First-principles data

r²SCAN run on ReO(PO4) (C2/c) finished: ρ = 5.87 g/cc, signed distance to the hull of all other phases (positive above) = 22 meV atom⁻¹, cohesive energy (E_coh) = 5.57 eV atom⁻¹
r²SCAN+rVV10 run on K3LaP6 (R-3c) finished: ρ = 2.76 g/cc, signed distance to the hull of all other phases (positive above) = 129 meV atom⁻¹, cohesive energy (E_coh) = 3.50 eV atom⁻¹
r²SCAN+U+rVV10 run on cubic cesium manganese trifluoride (Pm-3m) finished: ρ = 5.08 g/cc, signed distance to the hull of all other phases (positive above) = -20 meV atom⁻¹
GGA-PBE run on BC2CrV2 (Cmcm) finished: ρ = 5.93 g/cc, signed distance to the hull of all other phases (positive above) = 8 meV atom⁻¹, cohesive energy (E_coh) = 6.66 eV atom⁻¹, electronic density of states at the Fermi level N(EF) = 0.48 per eV per atom
GGA-PBE run on BeMgO5Sc2 (P2/m) finished: ρ = 3.43 g/cc, signed distance to the hull of all other phases (positive above) = 58 meV atom⁻¹, cohesive energy (E_coh) = 6.35 eV atom⁻¹
r²SCAN+U run on Co3Cs5O8 (I-4) finished: ρ = 4.75 g/cc, signed distance to the hull of all other phases (positive above) = 86 meV atom⁻¹
GGA-PBE run on Cl6CrLiV (Fdd2) finished: ρ = 2.65 g/cc, signed distance to the hull of all other phases (positive above) = 8 meV atom⁻¹, cohesive energy (E_coh) = 3.53 eV atom⁻¹
r²SCAN run on Cs2GeSb4Zn3 (C222) finished: ρ = 5.36 g/cc, signed distance to the hull of all other phases (positive above) = 39 meV atom⁻¹, cohesive energy (E_coh) = 2.28 eV atom⁻¹, electronic density of states at the Fermi level N(EF) = 0.31 per eV per atom